[r2SCAN meta-GGA] In4AlP3Sb2 [Imm2]: volume = 27.8 Å³/atom
[GGA-PBEsol] PbSrGeSe4 [Ama2]: volume = 27.8 Å³/atom